DFT results

[RPBE] grain-boundary diffusion of Mg along the Σ11 (113)[1-10] symmetric tilt boundary of fcc Ir (remark: the same calculation in r2SCAN missed its lab check): segregation energy from its most stable site in bulk Ir (negative if bound) = -0.23 eV